When Ca3Pt3In (No. 63) is calculated with r²SCAN, the resistivity times mean free path along worst axis is 32.3 ×10⁻¹⁶ Ω m².
When Fe5PdPt6 (No. 65) is calculated with r²SCAN, the resistivity times mean free path along worst axis is 16.5 ×10⁻¹⁶ Ω m² and the spin polarisation of current is 75 %.